Computed values

[HSE06-D3(BJ)//r2SCAN+rVV10] clean α-Al2O3(1-102) surface, etch step *OH + *OH → *O + H2O(g) (H2O forming from OH and a neighbouring OH; once the site has reacted with 2 HBr), 1.22 nm² surface cell (remark: not checked against measurements; other bonds change too; the initial surface may have a lower form): reaction energy (to the separated products, at the best site found) = 2.73 eV
[r2SCAN+rVV10] 4H-SiC(11-20) surface covered with H atoms, neutral As atom on Si's site, 1.07 nm² supercell (remark: this method missed its lab check): segregation energy from the fifth atomic layer to the top atomic layer (negative if favourable) = -0.93 eV, segregation energy from the fifth atomic layer to the second atomic layer (negative if favourable) = 0.10 eV, segregation energy from the fifth atomic layer to the third atomic layer (negative if favourable) = 0.03 eV, segregation energy from the fifth atomic layer to the fourth atomic layer (negative if favourable) = 0.00 eV, segregation energy from the fifth atomic layer to the top atomic layer, with that site's H gone to the gas as ½ H2 (negative if favourable) = -2.56 eV
[r2SCAN+rVV10 on r2SCAN geometries] one Y atom dissolved in the fluorosilicate dielectric (SiOF) with 7% F, in the 0 charge state, mean over the most stable site of each cell (remark: not checked against measurements; the glass is a bond-switching model; charge or spin leaves the guest in some cells): solution energy (against bulk Y) = 0.37 eV, solution energy (against a free Y atom) = -3.97 eV
[r2SCAN+rVV10] bare Au(111) following oxygen adsorption, 20.6 × 10¹⁴ cm⁻² O added, 0.87 nm² surface cell (remark: a rebuilt layer, which a real surface needn't reach): mean Bader charge (added O bonded to 3 Au, with at least one of those over 0.6 Å above it) = -0.83 e, mean O-Au bond length (added O bonded to 3 Au, with at least one of those over 0.6 Å above it) = 2.055 Å
[r2SCAN meta-GGA] amorphous 1:4:1 indium-gallium-zinc oxide, Ga atom (bonded to 5 O; 3.74 Å from the defect) at an O vacancy (charge 0; the missing O was bonded to 1 In, 1 Ga and 1 Zn; nearest metals Ga at 1.5 Å, In at 1.6 Å, Zn at 2.2 Å, Ga at 3.3 Å and Ga at 3.6 Å) (remark: not checked against measurements; a learned potential made the glass; with the core hole its sign may differ): initial-state Ga 1s binding-energy shift (relative to its element's mean in the defect-free film) = -0.10 eV, initial-state Ga 1s binding-energy shift (relative to the same atom without the defect) = 0.15 eV
[DD-PBE0 on HSE06 geometries] bixbyite In2O3 (space group Ia-3), Ir_In center, charge +3, spin 3/2, on the In site with 6 O at a mean 2.18 Å, about S6 symmetry, nucleus: In with 6 O at 2.12 to 2.26 Å, 6.12 Å from the atom with the most spin, mean of 6 alike: quadrupole coupling eQVzz/h of ¹¹⁵In = 104 MHz, net spin on the atom (in its Voronoi cell) = 0.000 electrons
[r2SCAN+rVV10] a bilayer of HfSSe (Se-Hf-S from the bottom) on HfSSe (S-Hf-Se from the bottom) midway between AbC AcB and AbC BaC stacking, sites lettered from the bottom, anions in capitals (remark: not checked against measurements): energy relative to AbC AcB stacking = 12.86 meV per unit cell, interlayer spacing between the facing atomic planes = 3.298 Å
[PBEsol ΔSCF on r2SCAN geometries] a-Al2O3 between two TaN(001) contacts, Al atom (bonded to 5 O at 1.82 to 2.05 Å; 3.1 Å into the amorphous Al2O3 from the electrode's outer plane) in a stack (remark: atoms' shifts narrowly missed their lab check; one small model of the interface; the stack has a lower, rebuilt form; a final state screened by an electron from the metal, up to 1 eV under the poorly screened one; the oxide's binding energies are probably too high): core-level Al 2p binding energy (from the Fermi level, calibrated to one measured line) = 76.32 eV
[r2SCAN meta-GGA] zinc-blende GaP, Pt_Ga center, most stable geometry for each charge state (remark: the spin is unsure; not checked against measurements): transition level above valence band (+1/0) = 0.16 eV, pressure coefficient of the transition level's height above the valence band (+1/0) = 1 meV/GPa, pressure coefficient of the transition level's depth below the conduction band (+1/0) = -20 meV/GPa
[ωB97M-V//ωB97X-D3(BJ)] gas-phase dissociative electron attachment e⁻ + Cu(acac)(thf) → Cu(acac)⁻ + THF, acac: acetylacetonato, thf: tetrahydrofuran (remark: not checked against measurements): thermochemical threshold energy at 0 K = 0.58 eV
[r2SCAN ΔSCF on r2SCAN+rVV10 geometries] bare hexagonal La2O3(0001) surface, O atom (bonded to Mo, and to La of the surface; one of 2 alike) of intact adsorbed MoO2Cl2, at a coverage of 0.83/nm² (remark: not checked against measurements; a little less sure, as it converged slowly): core-level O 1s binding-energy shift (relative to O bonded to Mo in gaseous MoO2Cl2) = -2.96 eV, final-state (screening) part of the O 1s shift (relative to O bonded to Mo in gaseous MoO2Cl2) = -1.46 eV
[RPBE] Al diffusion in bulk Rh (remark: the same calculation in r2SCAN missed its lab check): migration barrier of the pair of substitutional Al and a vacancy on Rh sites = 1.55 eV
[HISS] HfZrO4 (space group Pc), S on O's site, on the O site with 2 Hf + 1 Zr neighbours at a mean 2.11 Å, net spin 1 μB at charge +3 and 0 μB at charge +2, in a metastable form at charge +2 (remark: one charge is never the lowest (negative U); the carrier changes its orbital on the way; from an extrapolated curve; such barriers missed their lab check, and real ones can be far lower): classical capture barrier from the configuration-coordinate curves (electron capture at charge +3) = 1.36 eV
[PBEsol ΔSCF on r2SCAN+rVV10 geometries] AlN(0001) with 0.75 F per top-layer Al atom, C atom (bonded to 3 H and N; C-N 1.50 Å) of intact adsorbed HNMe2, at a coverage of 1.00/nm² (remark: its lab check passed, but had no case like this; the slab has an unscreened polarization field; the slab's own field lowers the top's lines by roughly 0.55 eV against the substrate's; a bond of the surface opens): core-level C 1s binding energy (from the vacuum level of the adsorbate-free surface, calibrated to one measured line) = 291.02 eV
[PBEsol ΔSCF on r2SCAN+rVV10 geometries] amorphous SiO2 surface with F at an areal density of 4.1 atoms/nm², N atom (bonded to 2 C and Hf, and to Si of the surface) of intact adsorbed HfCp(NMe2)3, at a coverage of 0.69/nm² (remark: its lab check passed, but had no case like this; one small patch, and a learned potential made the glass; the surface is metastable, as it has a lower form): core-level N 1s binding energy (from the vacuum level of the adsorbate-free surface, calibrated to one measured line) = 405.09 eV
[r2SCAN meta-GGA] amorphous 5:1:3 indium-gallium-zinc oxide, O atom (bonded to 4 In; 3.03 Å from the defect) at an O vacancy (charge +2; the missing O was bonded to 2 In and 2 Zn; nearest metals Zn at 1.8 Å, Zn at 2.0 Å, In at 2.4 Å, In at 2.4 Å and Ga at 3.1 Å) (remark: not checked against measurements; a learned potential made the glass; includes a lasting rearrangement of the glass; without the cell's charged background, about 0.2 eV higher per unit of positive charge; with the core hole its sign may differ): initial-state O 1s binding-energy shift (relative to its element's mean in the defect-free film) = 0.22 eV, initial-state O 1s binding-energy shift (relative to the same atom without the defect) = -0.05 eV
[harmonic transition-state theory on optB88-vdW//rev-vdW-DF2] reaction Ir(EtCp)(cod)* → Ir(cyclo[C(CHCH3)CHCHCHCH])(cod)* + H* on Ir(111) precovered with 5.6 CO per nm², 1.61 nm² cell, cod: 1,5-cyclooctadiene (remark: the same calculation in rev-vdW-DF2 missed its lab check on clean surfaces' barriers; the barrier may be too high, as the path starts above the reactants' lowest state; any barrier to entering the layer is left out; only an estimate, as no saddle converged; may be too fast, as any rise to the separated fragments isn't counted): log10 of the reaction probability per collision from the gas (300 °C, if the layer doesn't block it) = -0.5
[optB88-vdW//rev-vdW-DF2] reaction Ti(N(CH3)2)2Cl2* + H* → Ti(N(CH3)2)2Cl* + HCl* on Si/Ti-terminated Ti5Si3(0001) (remark: this method puts whole depositions too far uphill; the program warned about an electronic state): reaction energy (each species adsorbed separately) = 2.39 eV
[G0W0@ωB97X-D3(BJ)//ωB97X-D3(BJ)] gaseous Nb(tBu)Cl4, name: (tert-butyl)tetrachloroniobium (remark: not checked against measurements): binding energy of occupied level 1 (counted from the highest, with levels of like energy grouped) = 10.0 eV, binding energy of occupied level 2 (counted from the highest, with levels of like energy grouped) = 10.7 eV, binding energy of occupied level 3 (counted from the highest, with levels of like energy grouped) = 11.3 eV, binding energy of occupied level 4 (counted from the highest, with levels of like energy grouped) = 12.0 eV, binding energy of occupied level 5 (counted from the highest, with levels of like energy grouped) = 12.5 eV, binding energy of occupied level 6 (counted from the highest, with levels of like energy grouped) = 12.8 eV
[RPBE//r2SCAN+rVV10] Cl-covered Ge(111), reaction BH3(g) + Cl* → BH2* + HCl(g) (exchange with a surface group; the two bonds swap partners) at a surface Ge atom, 1.25 nm² cell (remark: not checked against measurements): adsorption energy before reaction (negative if bound) = 0.49 eV, reaction energy (from the separated reactants to the separated products) = 0.22 eV, reaction energy (from the separated reactants to the adsorbed products, before desorption) = 0.25 eV, desorption energy of the gaseous product = -0.03 eV
[PBEsol ΔSCF on r2SCAN+rVV10 geometries] HfO2(-111) (monoclinic, fluorinated, F coverage 18.3 nm⁻²), Ta atom (bonded to 5 Cl, and to F of the surface) of intact adsorbed TaCl5, at a coverage of 0.76/nm² (remark: not checked against measurements; the surface is metastable, as it has a lower form; partly dissociated, with a bond stretched by over 18%; a bond of the surface opens; less sure for a transition metal in a compound): core-level Ta 4f7/2 binding-energy shift (relative to Ta bonded to 5 Cl in gaseous TaCl5) = 0.39 eV
[PW6B95-D3(BJ)//ωB97X-D3(BJ)] the gas-phase reaction CoCp2 + Si(OH)3(Si(OH)3) → Co(Si(OH)3)Cp + Si(OH)3(cyclo[CHCHCHCHCH]), second reactant: a molecular model of an oxygen vacancy, which is an Si-Si bond; surface modeled: silica (remark: not checked against measurements; a ground state's spin is unsure): reaction enthalpy at 298 K = 122.3 kJ/mol
[r2SCAN+rVV10//rev-vdW-DF2] reaction Ru(acac)2(CO)2* → Ru(acac)2(CO)* + CO* on Ru(0001) predosed with 13.2 Al per nm², 1.59 nm² cell, acac: acetylacetonate (remark: the same calculation in rev-vdW-DF2 missed its lab check on clean surfaces' barriers; the barrier may be far too high, as the path may not begin at the reactant's lowest pose; the surface itself rearranges; the search may have missed a lower arrangement of the layer): energy of the transition state relative to the gas-phase reactant = -2.36 eV
[DFT-LDA] polar orthorhombic (Pca21) ZrO2 with Ti on 12.5% of the cation sites, (111) film at -2% biaxial strain, one quasi-random Zr28Ti4O64 cell, uniform polarization reversal with oxygen crossing the cation planes, through Pbcm (remark: not checked against measurements): switching barrier = 83.7 meV per formula unit, energy of the reversed state relative to the start, with the dopants left in place = -3.5 meV per formula unit, spontaneous polarization (half the charge switched along c) = 64.6 μC/cm²